Calculated properties

With rVV10, we obtain for a slab model of the (001) surface of Co (~10 Å thick, outermost Co replaced by Ir) (remark: doubtful) a density of states within about 0.2 eV of the Fermi level of 1.447 states/eV per atom, a spin polarisation near the Fermi level of -34.23 % and a largest spin moment on one atom of 1.611 μB.